Q: What does PBEsol give for the (001) surface of pyrite-type FeTe2 (space group Pa-3) (6.2 Å film) (remark: doubtful: the gap is so narrow that the bands may be crossed or inverted)?
A: The computed Eg^dir is 0.032 eV.

Q: What does HSE03 give for a (11-20) slab of InGa3N2As2 (space group P3m1, #156) (9.1-Å-thick slab)?
A: The computed Eg^dir is 0.445 eV.

Task: estimate the r²SCAN result for a (100)-oriented slab of barium magnesium fluoride (Ba2MgF6) (~8 Å thick, indexed on the ordered crystal's axes, outermost F replaced by H).
Answer: computed Eg^dir 4.145 eV

Q: What does r²SCAN give for a (010) slab of La5PAs4 (space group Immm, #71) (6.1-Å-thick slab)?
A: The computed Eg^dir is 0.368 eV.

Task: estimate the HSE06 result for the (11-20) surface of Ga3Al2PSb4 (space group R3m) (8.5 Å film).
Answer: computed Eg^dir 1.680 eV

Task: estimate the HISS result for a (010) slab of orthorhombic TlO4Cl (space group Pnma, #62) (8.6-Å-thick slab).
Answer: computed Eg^dir 6.708 eV

Task: estimate the AM05 result for a (11-20) slab of magnesium cadmium zinc telluride (MgCdZn3Te5) (space group R3m, #160) (6.6-Å-thick slab).
Answer: computed Eg^dir 2.066 eV

Q: What does HSEsol give for zinc selenide (space group R3m, #160)?
A: The computed Eg^dir is 2.227 eV.
In experiments on ZnSe (F-43m), the band gap is 2.8 eV (0 K).